hexagonal HfTe in P6₃mc, no. 186 | r2SCAN | energy relative to the P6̄m2 phase 521.5 meV atom⁻¹